Calculated properties

Ra4Pa2O9 in P63/m, no spin by r²SCAN => formation energy per atom -3.31 eV atom⁻¹
monoclinic AuLiTe$_4$ in No. 13 by r2SCAN+rVV10 => bulk elastic modulus 26 GPa
orthorhombic MoAgNaO$_4$ in No. 74 by r²SCAN => average volume per atom 13.8 Å³/atom
Na3Ag2Cu(CN)6 in C2/m by r²SCAN => calculated energy gap 2.47 eV
tetragonal HfAsO$_4$Cl in No. 129, gap: HSE06, wavelength: 589, thickness: 500 by r2SCAN with independent particles and HSE06's gap, where absorption reaches 1 per μm => absorption onset (α = 1 μm⁻¹) 6.88 eV
orthorhombic MnMgS$_2$ in No. 60 by r²SCAN => largest altermagnetic band splitting 0.53 eV, mean altermagnetic spin-splitting energy ⟨ΔE⟩ 0.097 eV, E(lowest non-altermagnetic order) − E(lowest altermagnetic order) 17.2 meV per magnetic atom
PbWO4 in I41/amd by r²SCAN => mass per unit volume 7.26 g/cm3, cohesive energy of the solid 5.72 eV atom⁻¹; vs experimental value: PbWO4 (tetragonal, I41/a): density 8.28 g/cm³
orthorhombic lead ferrotantalate in No. 38 by r2SCAN+U => mass per unit volume 9.46 g/cm3, formation energy ΔE$_{cp}$ relative to the most competing phases 25 meV/atom
tetragonal ReVO$_4$ in No. 109 by r2SCAN+U => mass per unit volume 7.79 g/cm3, electronic density of states at the Fermi level N(E$_F$) 0.154 per eV per atom
orthorhombic AlInP$_2$ in No. 33 by r2SCANh => average volume per atom 22.8 Å³/atom
BeHF in Cmc21 by r2SCAN+rVV10 => average volume per atom 8.7 Å³/atom
orthorhombic BiNiO$_4$B in No. 62 by r2SCAN+U => mass per unit volume 7.23 g/cm3, formation energy ΔE$_{cp}$ relative to the most competing phases 35 meV/atom
hexagonal InAuSc in No. 189 by r²SCAN => magnetization M 0.00 μ_B/atom
CsMgAuSe2 in Cmme by HSEsol => magnetization M 0.00 μ_B/atom
Cs3As in P63/mmc by HSE06 => calculated energy gap 0.38 eV
tetragonal BeCaSiO$_4$ in No. 82 by r²SCAN => mass per unit volume 2.92 g/cm3, formation energy ΔE$_{cp}$ relative to the most competing phases 25 meV/atom, cohesive energy of the solid 6.31 eV atom⁻¹
tetragonal CeLaSb in No. 139 by PBE => mass per unit volume 7.17 g/cm3, formation energy ΔE$_{cp}$ relative to the most competing phases -35 meV/atom, cohesive energy of the solid 4.65 eV atom⁻¹, electronic density of states at the Fermi level N(E$_F$) 1.65 per eV per atom
V5O11 in C2/m by r²SCAN (remark: the magnetic order is undecided) => maximum magnetic moment on an individual atom 0.80 μ_B, μ_0M_s 0.18 T, magnitude of the spin polarisation P at the Fermi energy 100 %, energy change from FM to the most stable non-FM ordering 0.0 meV per magnetic atom
triclinic Fe$_3$La$_3$Na$_2$O$_{12}$ in No. 1 by r2SCAN+U => magnetization M 0.55 μ_B/atom
monoclinic indium zinc sulfide in No. 4 by r2SCAN+rVV10 => formation energy per atom -0.73 eV atom⁻¹
Rb2CdSiS4 in I-42m by HSEsol => average volume per atom 25.3 Å³/atom
tetragonal ZnPt in No. 139, no spin by r2SCAN+rVV10 => formation energy per atom -0.33 eV atom⁻¹
monoclinic Fe$_5$Li$_3$O$_9$ in No. 4 by r²SCAN => maximum magnetic moment on an individual atom 3.55 μ_B, μ_0M_s 0.00 T, energy change from FM to the most stable non-FM ordering -404 meV per magnetic atom
CsAu3Te2 in P-3m1 by HSE06 with spin-orbit coupling => difference between the direct and fundamental band gaps (HSE06+SOC) 0.21 eV, SOC-induced band gap narrowing (HSE06) 0.24 eV
Hg3O2Cl2 in P-1 by r2SCAN+rVV10 => mass per unit volume 8.07 g/cm3, formation energy ΔE$_{cp}$ relative to the most competing phases 53 meV/atom, cohesive energy of the solid 2.09 eV atom⁻¹; vs experimental value: Hg3O2Cl2 (monoclinic, P21/c): density 8.53 g/cm³ (black form)
Cs4TaS4Cl in Pmc21 by r²SCAN => mass per unit volume 3.49 g/cm3, formation energy ΔE$_{cp}$ relative to the most competing phases 62 meV/atom, cohesive energy of the solid 4.01 eV atom⁻¹
MnWI5 in C2221 by r2SCAN+U+rVV10 => mass per unit volume 5.54 g/cm3, formation energy ΔE$_{cp}$ relative to the most competing phases -4 meV/atom
tetragonal tribasic sodium phosphate in No. 114 by r²SCAN => mass per unit volume 2.84 g/cm3, formation energy ΔE$_{cp}$ relative to the most competing phases 36 meV/atom, cohesive energy of the solid 4.58 eV atom⁻¹
Y2O2BrCl in P4mm by r²SCAN => bulk elastic modulus 34 GPa
VO2F in Cmcm by r²SCAN => ε$_∞$ 4.96
HfSeS in R-3m by r²SCAN => magnetization M 0.00 μ_B/atom
rhombohedral Nb$_2$CuBS$_2$ in No. 160, no spin by PBE => average volume per atom 15.1 Å³/atom